Calculated properties

## Sr6Pt2Au [P-31m]
DFT (LDA) results
DOS near E_F (about ±0.2 eV): 0.506 states/eV per atom

## Fe2BC3 [Fmm2], on the lattice of Ru2BC3
DFT (LDA) results
computed band gap: 0.00 eV

## Mg2InSbO6 [R3]
DFT (r2SCAN) results
computed band gap: 3.04 eV

## C8H20Cu2I2N4S4 [P-1], +1.5% biaxial strain in the (010) plane, other dimensions held
DSH+SOC results
computed E_g (direct): 4.974 eV

## Os2PO5 [I41/amd], -2% uniaxial strain along [001]
DFT (r2SCAN) results
mean lateral strain ε_lat: 0.540 %

## Mo2Ir3Zn [P4/mmm]
OFR2 results
DOS near E_F (about ±0.2 eV): 0.537 states/eV per atom

## BaZn2Si [P63/mmc]
DFT (PBEsol) results
DOS near E_F (about ±0.2 eV): 0.542 states/eV per atom
Voigt–Reuss–Hill shear modulus: 19.52 GPa
polycrystalline Young's modulus (Hill): 51.76 GPa
ΔE relative to R3m: 18.61 meV atom⁻¹
Hill-averaged Poisson ratio: 0.326
polycrystalline P-wave velocity: 3.727 km s⁻¹

## CuZnS2 [P3m1]
DFT (PBEsol) results
computed band gap: 0.00 eV

## Ba2MgSeO6 [Fm-3m], +2.4% biaxial strain in the (001) plane
DFT (r2SCAN) results
calculated density: 6.076 g/cm3
mean nearest-neighbour (NN) spacing: 2.059 Å
minimum distance from Mg to its nearest neighbors: 2.065 Å
maximum distance from Mg to its first-shell neighbors: 2.232 Å
strain component in the direction normal to (001): -2.142 %

## CrIBr2 [C2], spins ferromagnetic
HSE12 results
largest local spin magnetic moment μ_spin: 3.112 μ_B

## Zn2Cd3SeTe4 [Cm]
DFT (PBEsol) results
average electron effective mass: 0.06 m₀

## Pd2In3Bi [Fmm2]
DFT (PBEsol) results
lowest zone-centre optic mode frequency (negative when imaginary): 69.06 cm-1

## ZrSnSSe3 [Cm], -0.8% biaxial strain in the (100) plane
r2SCAN+D3(BJ)-ATM results
DOS near E_F (about ±0.2 eV): 0.134 states/eV per atom
E_strain: 1.287 meV atom⁻¹
average in-plane stress (tensile positive): -0.985 GPa

## Ga3Al5PAs7 [Pm], -1.6% uniaxial strain along [001]
hybrid DFT (HSE06) results
computed E_g (direct): 1.842 eV
E_strain: 2.611 meV atom⁻¹
uniaxial stress σ (positive in tension): -2.213 GPa

## C12H12N2Te2 [P-1]
rVV10 results
average electron effective mass: 0.91 m₀

## Mn6ZnSn [Pm], at 8 GPa
EV93 results
computed band gap: 0.00 eV